Simulation summary

SrNi2B2N [I4/mmm] | hybrid DFT (HSE06) | lowest optical phonon at the zone centre (negative if imaginary): 160.0 cm⁻¹
AgSnGaF6 [P312], under 10 GPa | DFT (r2SCAN) | lowest optical phonon at the zone centre (negative if imaginary): -122.8 cm⁻¹ | mean electronic relative permittivity: 3.210 | long-wavelength refractive index (mean over directions): 1.792
IrPd [P-6m2] | DFT-PBEsol | lowest optical phonon at the zone centre (negative if imaginary): 116.7 cm⁻¹ | resistivity from phonons at 300 K (in the basal plane): 21.59 μΩ cm | resistivity from phonons at 300 K (along c): 17.99 μΩ cm | electron-phonon coupling constant λ: 0.629 | electrons' mean free path at 300 K: 3.045 nm
ordered Sr2AsBr0.5I0.5 [R-3m] | PET-OMat-S (machine-learned potential) | lowest optical phonon at the zone centre (negative if imaginary): 29.45 cm⁻¹
RbNaZnO2 [C2/c], in the KNaZnO2 lattice | hybrid DFT (HSE06) | lowest optical phonon at the zone centre (negative if imaginary): 57.80 cm⁻¹
SrZrBi2O8 [C2/m] | r2SCAN+D3(BJ)-ATM | lowest optical phonon at the zone centre (negative if imaginary): 54.17 cm⁻¹
LuInSe2 [R3m] | PET-MAD-S 1.6 (machine-learned potential) | lowest optical phonon at the zone centre (negative if imaginary): 42.71 cm⁻¹
ordered LiTa0.5Nb0.5O3 [Imm2] | DFT-PBEsol | lowest optical phonon at the zone centre (negative if imaginary): -133.1 cm⁻¹ | mean electronic relative permittivity: 4.718 | long-wavelength refractive index (mean over directions): 2.172
LiAgPb2I6 [R3], under 8 GPa | DFT (r2SCAN) | lowest optical phonon at the zone centre (negative if imaginary): 35.06 cm⁻¹ | mean electronic relative permittivity: 6.749 | long-wavelength refractive index (mean over directions): 2.598
Ti6HfAl [P-6m2], +0.5% equibiaxial strain in (0001) | DFT (r2SCAN) | lowest optical phonon at the zone centre (negative if imaginary): 87.40 cm⁻¹
CaLiBi [I4/mmm], on the lattice of CaMgBi | hybrid DFT (HSE06) | lowest optical phonon at the zone centre (negative if imaginary): 48.95 cm⁻¹
YInSc2Te2 [P4mm], +1.6% biaxial strain parallel to (001), zero out-of-plane strain | DFT (r2SCAN) | lowest optical phonon at the zone centre (negative if imaginary): 24.59 cm⁻¹
ordered Cd0.25Hg0.5Mg0.25S [Cm] | MACE-MPA-0 (machine-learned potential) | lowest optical phonon at the zone centre (negative if imaginary): 27.19 cm⁻¹
Nb2PtAl3 [Cmmm] | PET-OMAD-S (machine-learned potential) | lowest optical phonon at the zone centre (negative if imaginary): 90.47 cm⁻¹
ordered In0.75Ga0.25As0.25Sb0.75 [R3m] | PET-MAD-S 1.6 (machine-learned potential) | lowest optical phonon at the zone centre (negative if imaginary): 31.64 cm⁻¹
ordered W0.5Mo0.5Ge0.5Si1.5 [Amm2] | DFT-PBEsol | lowest optical phonon at the zone centre (negative if imaginary): 151.4 cm⁻¹ | electron-phonon coupling constant λ: 0.096 | electrons' mean free path at 300 K: 34.48 nm